When gamma-titanium monoaluminide is calculated with PET-OMAD-S (machine-learned potential) (remark: without LO-TO splitting), the highest optical phonon frequency at Γ is 306 cm-1. When Ag2AlGaS3Te in P1 is calculated with HSE, the energy of mixing ΔE_mix (reference states: Ag2Al2S3Te and Ag2Ga2S3Te, both in space group C2) is 0.402 meV/atom. When monoclinic chromium(IV) fluoride in P2_1/c is calculated with r2SCAN+rVV10, the average Cr-site bond length (6 nearest neighbors) is 1.838 Å. When Co8RhPt in P4/m is calculated with HSE, the electronic DOS in a window of about ±0.4 eV centered on the Fermi energy is 0.319 states/eV per atom, the spin polarisation near the Fermi level is -33.03 % and the maximum site-projected spin moment is 2.319 Bohr magnetons. We ran HSE on MoWO6 in P-1 (remark: doubtful) and found that its hole effective mass m_h* harmonically averaged over directions is 1.866 m_0. We ran GGA-PBEsol on monoclinic Al2Ag2SSe3 in C2 (+3.6% uniaxial deformation along [100], cell otherwise fixed) and found that its energy relative to the unstrained structure is 7.935 meV/atom and its applied uniaxial stress (σ > 0 for tension) is 3.037 GPa. We ran AM05 on monoclinic Zn2BaCs2Se4 in C2/m and found that its CBM effective mass is 0.24 m_0. We ran r2SCAN+SOC on NaPt2Te3 in R-3m and found that its CBM effective mass is 0.26 m_0. We ran SevenNet-0 (machine-learned potential) on AgNiP in P-6m2 (remark: doubtful: it relaxed to a cell whose proportions differ from the given one's by over 8%; without LO-TO splitting) and found that its highest optical phonon frequency at Γ is 402 cm-1. We ran GGA-PBEsol on cubic GaNiNb6 in Pm-3 and found that its softest optical mode frequency at q = 0 (negative if unstable) is 90.57 cm-1. We ran r²SCAN on tetragonal Al2InAu3 in P4/mmm and found that its ΔH_f is -0.21 eV per atom. We ran HSE12s on tetragonal AuRh2Zr in P4/mmm and found that its electronic DOS in a window of about ±0.2 eV centered on the Fermi energy is 0.667 states/eV per atom and its average electron speed at the Fermi level is 3.814 10⁵ m/s. When trigonal VMgCaI6 in P312 ((0001) plane strained biaxially by +2%, remaining dimensions unchanged) is calculated with vdW-DF-cx, the maximum site-projected spin moment is 2.815 Bohr magnetons. When HfMo3N4 in Pm-3m (on the lattice of HfTi3N4) is calculated with GGA-PBEsol, the theoretical E_gap is 0.00 eV. When cubic InZnSc2 in Fm-3m is calculated with LAK, the V/N is 21.5 Å³/atom. We ran PET-OMat-S (machine-learned potential) on ZrTiPt in I4mm (remark: without LO-TO splitting) and found that its highest optical phonon frequency at Γ is 274 cm-1. When LaTeF in R-3m is calculated with r²SCAN, the V/N is 28.8 Å³/atom. We ran PET-MAD-S 1.6 (machine-learned potential) on tetragonal CdSr2Se2F2 in P-4m2 and found that its V/N is 22.4 Å³/atom. We ran SevenNet-l3i5 (machine-learned potential) on rhombohedral CoYH6 in R-3m and found that its softest optical mode frequency at q = 0 (negative if unstable) is 138.4 cm-1. We ran PET-OMAD-S+D3(BJ) (machine-learned potential) on cubic ScLiC in F-43m and found that its v_L (polycrystal) is 7.940 km s⁻¹, its S-wave velocity of the polycrystalline material is 4.217 km s⁻¹ and its Debye temperature Θ_D from the average sound velocity is 614.9 K. When cubic InCuIrZr in F-43m is calculated with HSE03 (remark: without LO-TO splitting), the highest optical phonon frequency at Γ is 190 cm-1. When rhombohedral ZnMgBa6O8 in R32 is calculated with GGA-PBEsol, the Voigt–Reuss–Hill shear modulus is 33.25 GPa, the polycrystalline Young's modulus (Hill) is 87.29 GPa, the ω_max(Γ) of the simulation cell is 635.3 cm-1, the energy of mixing ΔE_mix (reference states: Ba3ZnO4 and Ba3MgO4, both in space group R-3c) is 0.087 meV/atom, the Poisson's ratio (Voigt–Reuss–Hill average) is 0.313 and the v_L (polycrystal) is 4.531 km s⁻¹. When rhombohedral Lu2C3N6 in R-3c is calculated with HSE, the theoretical smallest valence-to-conduction band gap at the same k-point is 5.530 eV. When trigonal SnPbK2As2 in P3m1 is calculated with DFT-LDA, the C13 is 18.03 GPa, the C33 is 39.70 GPa, the C44 is 18.40 GPa, the Poisson's ratio (Voigt–Reuss–Hill average) is 0.243, the v_L (polycrystal) is 3.247 km s⁻¹ and the S-wave velocity of the polycrystalline material is 1.892 km s⁻¹.